DFT results

A surface Ir atom (bonded to 9 Ir, and to C of the adsorbate; 0.2 Å above the adsorbate-free surface's top heavy atom; one of 2 alike) beside reacted Cr(CO)6 (split into C4CrO4 (on Ir) and 2 × CO (on Ir)) on pristine iridium (111) substrate (surface concentration Γ = 0.98 nm⁻²) was studied in r2SCAN ΔSCF on r2SCAN+rVV10 geometries (remark: its lab check passed, but had no case like this; other products may be lower), where its core-level Ir 4f7/2 binding energy (from the Fermi level, calibrated to one measured line) equals 61.10 eV, its core-level Ir 4f7/2 binding-energy shift (relative to the substrate's own line) equals 0.29 eV, its initial-state part of the Ir 4f7/2 shift (relative to the substrate's own line) equals -0.05 eV and its final-state (screening) part of the Ir 4f7/2 shift (relative to the substrate's own line) equals 0.34 eV.